Calculated properties

Calculations on the Sn–Li complex (SnIn–LiZn) in GaInO$_4$Zn in P2/m (with its cations ordered, on the In site with 6 O neighbours at a mean 2.19 Å, net spin 1 μB at charge +1 and 0 μB at charge 0, in a metastable form at charge +1) with HSE (remark: the pair isn't bound at some charges; such values missed their lab check) yield an effective harmonic phonon energy of the q = +1 potential energy curve in the +1/0 configuration coordinate diagram of 27 meV, a Franck–Condon shift d$_{FC}$ in charge state 0, from the geometry of charge state +1 of 1.17 eV, a Huang–Rhys S of the final charge state 0 after a vertical transition at the geometry of charge state +1 of 31, an effective harmonic phonon energy of the q = 0 potential energy curve in the +1/0 configuration coordinate diagram of 33 meV and a spectral width of the emission at T = 0 K (e⁻ capture, initial q = +1) of 0.53 eV. With r²SCAN ΔSCF, we obtain for P on Te's site next to interstitial H in zinc-blende CdTe in F-43m (charge 0, atom: Cd with 1 P at 2.54 Å and 3 Te at 2.87 Å, 2.5 Å from the defect) (remark: such values missed their lab check, which had only other elements) a change in cadmium 3d binding energy from its perfect-crystal value of -0.18 eV, an initial-state component of the cadmium 3d XPS chemical shift, referenced to the defect-free host of -0.17 eV and a final-state relaxation contribution to the Cd 3d BE shift from the perfect-lattice value of -0.01 eV. Calculations on the band of the Ir-O stretch of O bonded to Ir and Mo (2 modes per cell) at the reacting site before the step MoO2Cl* → MoO2* + Cl* (earlier: MoO2Cl2 dissociates at its bond to Cl) on clean (111) surface of iridium (1.0 nm² cell) with rev-vdW-DF2 (remark: such values missed their lab check in r2SCAN+rVV10) yield a harmonic vibrational frequency (intensity-weighted average) of 346 cm-1. Calculations on the aqueous oxidation of the Si-P bond of SiH2(OH)-PH2 (a cluster model of phosphorus-doped silicon) by H2SO5 (3 further explicit waters, etchant at 1 mol/L, its parts already together, an alternative to the lowest path found, multistep oxidation) with ωB97M-V/SMD//B3LYP-D4 (remark: this method missed its lab check) yield a Δ‡G at 25 °C (greatest increase from the reactants or any preceding local minimum) of 91.0 kJ mol⁻¹. Calculations on an isolated Ru adatom on 2 ML of pseudomorphic Zn on Cu(100) with r²SCAN+rVV10 (remark: this method missed its lab check on metal adatoms; a lower site may have been missed; the adatom is metastable, as it's lower once it enters or rearranges the surface; the adatom is partly embedded, or the surface buckles under it; the added element's arrangement is assumed) yield an adatom binding energy relative to the free atom (negative = bound) of -4.597 eV. With HSE, we obtain for one F atom replacing one O atom in amorphous In-Ga oxide (In:Ga atomic ratio 1:2) (at an O site originally bonded to Ga at 1.88 Å, Ga at 1.94 Å, Ga at 2.03 Å, Ga at 2.07 Å) (remark: a learned potential made the glass; not checked against measurements; one site in one model) a Fermi level, counted upwards from the conduction band minimum, at which the ion takes two electrons and parts into a neutral O vacancy and a distant ion (charge +1) of 0.36 eV. Calculations on a Ga atom (bonded to 4 O; 3.31 Å from the defect) at an O vacancy (charge +2; the missing O was bonded to 3 Ga; nearest metals Ga at 1.6 Å, Ga at 2.3 Å, Ga at 3.0 Å, Ga at 3.2 Å and Ga at 3.3 Å) in amorphous In-Ga-Zn oxide (In:Ga:Zn = 1:4:1) with LAK on r²SCAN geometries (remark: such values missed their lab check; a learned potential made the glass; includes a lasting rearrangement of the glass) yield a ⁷¹Ga QCC (C_Q) of 24.0 MHz. Calculations on the vacancy–La complex (VO–LaZr) in ordered Hf$_{0.5}$Zr$_{0.5}$O$_2$ in Pc (polar orthorhombic phase, Hf and Zr in alternate (001) planes, charge -1, on the O site with 2 Zr at 2.04 to 2.16 Å and 1 Hf at 2.13 Å, atom: Hf with 6 O at 2.05 to 2.26 Å, 2.2 Å from the defect) with HSE06 ΔSCF on r²SCAN geometries (remark: such values missed their lab check, which had only other elements; the frozen core may make Hf's shifts 10 to 20% too large) yield a change in hafnium 4f binding energy from its perfect-crystal value of -1.12 eV.